r²SCAN+rVV10 predicts that a surface Ga atom (bonded to 3 O, and to N of the adsorbate; 1.4 Å below the adsorbate-free surface's top heavy atom) beside the adsorbed product of the step O-H* + O-Hf(NEtMe)3* → (O)2Hf(NEtMe)2* + HNEtMe (earlier: Hf(NEtMe)4 binds at O-H and loses NEtMe as HNEtMe) on amorphous InGaZnO4 with 6.9 OH per nm² (coverage 0.86 per nm²) (remark: one small patch, and a learned potential made the glass; the surface is metastable, as it has a lower form; the product may have lower forms) has a minimum Ga–O bond length of 1.79 Å, a maximum Ga–O bond length of 1.98 Å and a Ga–N bond length to the adsorbate of 1.92 Å.